DFT results

crystal	symmetry	functional	mean electronic relative permittivity	long-wavelength refractive index (mean over directions)
AgMgCsSe<sub>2</sub>	Cmme	GGA-PBEsol	5.167	2.273